When an adlayer of NH2 on Si-terminated C49-TiSi2(021) (axes a < c < b) (1.36 nm² cell) is calculated with r2SCAN+rVV10//rev-vdW-DF2 (remark: not checked against measurements; the surface itself rearranges; lies above a mixture of thinner and denser layers in rev-vdW-DF2), the average formation energy per adsorbate at a coverage of 8.8 nm⁻², relative to gas-phase NH₃ and H₂ is -0.71 eV.

When Mo adlayer on the Si-terminated t-MoSi₂(112) surface (slab cell with a surface area of 1.24 nm²) is calculated with optB88-vdW//rev-vdW-DF2 (remark: not checked against measurements; the surface itself rearranges; lies above a mixture of thinner and denser layers in rev-vdW-DF2; may be far too high, as forms that rebuild the surface were set aside), the mean formation energy per adsorbate at 14.5 per nm², against Mo(s) is 0.63 eV.

We ran RPBE//rev-vdW-DF2 on an adlayer of NH on Al/Sc-terminated Al3Sc(111) (1.16 nm² cell) (remark: not checked against measurements) and found that its average formation energy per adsorbate at a coverage of 0.9 nm⁻², relative to gas-phase NH₃ and H₂ is -0.71 eV, its average formation energy per adsorbate at a coverage of 3.4 nm⁻², relative to gas-phase NH₃ and H₂ is -0.82 eV, its average formation energy per adsorbate at a coverage of 5.2 nm⁻², relative to gas-phase NH₃ and H₂ is -0.76 eV, its average formation energy per adsorbate at a coverage of 6.9 nm⁻², relative to gas-phase NH₃ and H₂ is -0.74 eV and its average formation energy per adsorbate at a coverage of 10.3 nm⁻², relative to gas-phase NH₃ and H₂ is -0.66 eV.

When an adlayer of NH2 on Al-terminated Al3Ta(110) (1.4 nm² cell) is calculated with optB88-vdW//rev-vdW-DF2 (remark: not checked against measurements; the surface itself rearranges; at best metastable in rev-vdW-DF2; may be far too high, as forms that rebuild the surface were set aside), the average formation energy per adsorbate at a coverage of 15.8 nm⁻², relative to gas-phase NH₃ and H₂ is -0.37 eV.